Calculated properties

Q: What does TASK give for oxygen interstitial close to the amorphous Al2O3/amorphous SiO2 interface (0.9 Å inside a-Al2O3 from interface 2, Al coordination number 4 (q = +2) and 4 (q = -2)) (remark: one site in one model; one charge is only metastable; the glass itself may hold the carrier; the defect moves or rebonds away from this site; not converged with the cell's size; an unsure charge correction; the same calculation in HSE06 missed its lab check)?
A: The ε(+2/+1) − E_VBM, a-Al2O3 is -0.95 eV.